Crystal  Space group  System  Method  V/N [Å³ per atom]
ordered Hf0.25Ti0.75Si0.75Ge0.25  Pm  uniaxial strain ε = -1% along [001]  PET-OMAD-S (machine-learned potential)  15.3